Simulation summary

Q: What does MS0 give for Ir<sub>2</sub>Rh (001) (I4/mmm, #139) (11.4 Å film)?
A: The work function is 5.73 eV.

Q: What does r2SCAN+SOC give for Y<sub>2</sub>CuAl<sub>3</sub> (010) (Cm, #8) (8.9 Å film)?
A: The work function is 3.89 eV.